compound & space group & theory & result \\
\hline
YAu2Si2 & P4/nmm & DFT-r2SCAN & yttrium 4d occupation number per atom 2.2; centroid of the occupied Y 4d PDOS (E$_F$ = 0) -3.00 eV; gold 5d occupation number per atom 9.5; centroid of the occupied Au 5d PDOS (E$_F$ = 0) -6.12 eV; silicon 3p occupation number per atom 3.1; centroid of the occupied Si 3p PDOS (E$_F$ = 0) -4.24 eV \\
AlNiTiLi & F-43m, no. 216 & DFT-r2SCAN & titanium 3d occupation number per atom 3.0; occupied Ti 3d band center relative to the valence band maximum -1.33 eV; nickel 3d occupation number per atom 8.8; occupied Ni 3d band center relative to the valence band maximum -2.06 eV; aluminum 3p occupation number per atom 2.9; occupied Al 3p band center relative to the valence band maximum -2.09 eV \\
Mo$_2$TaTe$_2$Se$_4$ & P3m1, no. 156 & r2SCAN+rVV10 & tellurium 5p occupation number per atom 4.1; centroid of the occupied Te 5p PDOS (E$_F$ = 0) -3.23 eV; selenium 4p occupation number per atom 4.2; centroid of the occupied Se 4p PDOS (E$_F$ = 0) -3.88 eV \\
Zn$_5$Ni$_2$ & P4/mbm, no. 127 & DFT-r2SCAN & nickel 3d occupation number per atom 9.1; centroid of the occupied Ni 3d PDOS (E$_F$ = 0) -1.91 eV; zinc 3d occupation number per atom 10; centroid of the occupied Zn 3d PDOS (E$_F$ = 0) -7.67 eV \\
EuFrPS$_4$ & P2$_1$/m, no. 11 & r2SCAN+rVV10 & europium 5d occupation number per atom 1.3; europium 4f occupation number per atom 6.9; occupied Eu 4f band center relative to the valence band maximum -0.11 eV; phosphorus 3p occupation number per atom 2.8; sulfur 3p occupation number per atom 4.6; occupied S 3p band center relative to the valence band maximum -4.30 eV \\
GaFe$_5$Hf$_6$ & Immm, no. 71 & DFT-r2SCAN & hafnium 5d occupation number per atom 3.1; centroid of the occupied Hf 5d PDOS (E$_F$ = 0) -2.25 eV; iron 3d occupation number per atom 6.9; centroid of the occupied Fe 3d PDOS (E$_F$ = 0) -1.62 eV; gallium 4s occupation number per atom 1.1; centroid of the occupied Ga 4s PDOS (E$_F$ = 0) -7.23 eV \\
Ru$_5$NbZr$_4$ & P4/mmm, no. 123 & DFT-r2SCAN & zirconium 4d occupation number per atom 2.9; centroid of the occupied Zr 4d PDOS (E$_F$ = 0) -3.13 eV; niobium 4d occupation number per atom 4.0; centroid of the occupied Nb 4d PDOS (E$_F$ = 0) -3.45 eV; ruthenium 4d occupation number per atom 7.4; centroid of the occupied Ru 4d PDOS (E$_F$ = 0) -3.07 eV \\
CoBiSe$_2$ & R-3m, no. 166 & DFT-r2SCAN & bismuth 6s occupation number per atom 1.9; centroid of the occupied Bi 6s PDOS (E$_F$ = 0) -10.94 eV; bismuth 6p occupation number per atom 2.8; centroid of the occupied Bi 6p PDOS (E$_F$ = 0) -2.91 eV; cobalt 3d occupation number per atom 7.7; centroid of the occupied Co 3d PDOS (E$_F$ = 0) -1.86 eV \\
MnPd3Ga & C2/c & DFT-r2SCAN & gallium 4p occupation number per atom 2.3; centroid of the occupied Ga 4p PDOS (E$_F$ = 0) -3.80 eV \\
PtCuSr$_2$O$_6$ & P2$_1$/c, no. 14 & r2SCAN+U & copper 3d occupation number per atom 9.1; centroid of the occupied Cu 3d PDOS (E$_F$ = 0) -3.89 eV; platinum 5d occupation number per atom 7.1; centroid of the occupied Pt 5d PDOS (E$_F$ = 0) -5.13 eV; oxygen 2p occupation number per atom 5.0; centroid of the occupied O 2p PDOS (E$_F$ = 0) -2.65 eV \\
Y$_6$SbAs$_2$Se$_3$ & C2/m, no. 12 & r2SCAN+rVV10 & yttrium 4d occupation number per atom 2.1; antimony 5s occupation number per atom 1.5; centroid of the occupied Sb 5s PDOS (E$_F$ = 0) -10.04 eV; antimony 5p occupation number per atom 3.9; centroid of the occupied Sb 5p PDOS (E$_F$ = 0) -3.01 eV; arsenic 4s occupation number per atom 1.5 \\
SnGaON & Pca2$_1$, no. 29 & r2SCAN+rVV10 & gallium 4s occupation number per atom 0.7; occupied Ga 4s band center relative to the valence band maximum -7.74 eV; gallium 4p occupation number per atom 0.9; occupied Ga 4p band center relative to the valence band maximum -4.28 eV; tin 5s occupation number per atom 1.5; occupied Sn 5s band center relative to the valence band maximum -4.77 eV \\
AgNi$_4$La$_2$Sb$_3$ & P-4m2, no. 115 & DFT-r2SCAN & silver 4d occupation number per atom 9.8; centroid of the occupied Ag 4d PDOS (E$_F$ = 0) -5.18 eV; antimony 5s occupation number per atom 1.5; centroid of the occupied Sb 5s PDOS (E$_F$ = 0) -10.13 eV; antimony 5p occupation number per atom 3.7; centroid of the occupied Sb 5p PDOS (E$_F$ = 0) -3.59 eV \\
In$_2$PtBaGe & I4mm, no. 107 & DFT-r2SCAN & indium 5p occupation number per atom 2.1; centroid of the occupied In 5p PDOS (E$_F$ = 0) -3.31 eV; germanium 4s occupation number per atom 1.5; centroid of the occupied Ge 4s PDOS (E$_F$ = 0) -8.25 eV; germanium 4p occupation number per atom 3.1; centroid of the occupied Ge 4p PDOS (E$_F$ = 0) -2.60 eV \\
V$_3$GeN & Cmcm, no. 63 & DFT-r2SCAN & nitrogen 2p occupation number per atom 4.1; centroid of the occupied N 2p PDOS (E$_F$ = 0) -6.43 eV \\
TaHfP & Pnma, no. 62 & DFT-r2SCAN & hafnium 5d occupation number per atom 3.2; centroid of the occupied Hf 5d PDOS (E$_F$ = 0) -2.99 eV; tantalum 5d occupation number per atom 4.2; centroid of the occupied Ta 5d PDOS (E$_F$ = 0) -2.92 eV; phosphorus 3p occupation number per atom 3.6; centroid of the occupied P 3p PDOS (E$_F$ = 0) -5.26 eV \\
Cu6Au3Ge & P21/m & DFT-r2SCAN & copper 3d occupation number per atom 9.8; centroid of the occupied Cu 3d PDOS (E$_F$ = 0) -2.85 eV; gold 5d occupation number per atom 9.7; centroid of the occupied Au 5d PDOS (E$_F$ = 0) -4.98 eV; germanium 4s occupation number per atom 1.6; centroid of the occupied Ge 4s PDOS (E$_F$ = 0) -8.72 eV \\
Ba3Pd3Ga8 & Immm & DFT-r2SCAN & barium 5p occupation number per atom 5.9; centroid of the occupied Ba 5p PDOS (E$_F$ = 0) -13.67 eV; palladium 4d occupation number per atom 9.4; centroid of the occupied Pd 4d PDOS (E$_F$ = 0) -3.17 eV; gallium 4s occupation number per atom 1.2; centroid of the occupied Ga 4s PDOS (E$_F$ = 0) -6.24 eV \\
Am$_2$KCs$_2$Si$_4$O$_{14}$ & Cmmm, no. 65 & DFT-r2SCAN & americium 5f occupation number per atom 5.8; centroid of the occupied Am 5f PDOS (E$_F$ = 0) -1.91 eV; silicon 3p occupation number per atom 0.9; centroid of the occupied Si 3p PDOS (E$_F$ = 0) -5.70 eV; oxygen 2p occupation number per atom 5.0; centroid of the occupied O 2p PDOS (E$_F$ = 0) -3.64 eV \\
PtCeCl$_6$ & C2/m, no. 12 & r2SCAN+rVV10 & cerium 5d occupation number per atom 1.9; cerium 4f occupation number per atom 1.0; occupied Ce 4f band center relative to the valence band maximum -1.43 eV; platinum 5d occupation number per atom 8.5; occupied Pt 5d band center relative to the valence band maximum -1.84 eV; chlorine 3p occupation number per atom 5.3 \\
C$_{10}$H$_7$F$_3$N$_2$O$_2$ & P2$_1$, no. 4 & r2SCAN+rVV10 & carbon 2p occupation number per atom 2.7; occupied C 2p band center relative to the valence band maximum -4.65 eV; hydrogen 1s occupation number per atom 0.7; occupied H 1s band center relative to the valence band maximum -5.27 eV; oxygen 2p occupation number per atom 4.4; occupied O 2p band center relative to the valence band maximum -3.58 eV \\
K$_2$BrClF$_8$ & Immm, no. 71 & DFT-r2SCAN & fluorine 2p occupation number per atom 5.5; occupied F 2p band center relative to the valence band maximum -3.11 eV \\
Ca$_2$BaO$_3$ & P-3m1, no. 164 & DFT-r2SCAN & barium 5p occupation number per atom 5.9; occupied Ba 5p band center relative to the valence band maximum -10.88 eV; oxygen 2p occupation number per atom 5.4; occupied O 2p band center relative to the valence band maximum -0.93 eV \\
AlY$_4$SbS$_9$ & Aea2, no. 41 & DFT-r2SCAN & yttrium 4d occupation number per atom 1.7; aluminum 3p occupation number per atom 1.6; antimony 5s occupation number per atom 1.8; occupied Sb 5s band center relative to the valence band maximum -7.93 eV; antimony 5p occupation number per atom 2.4; sulfur 3p occupation number per atom 4.7 \\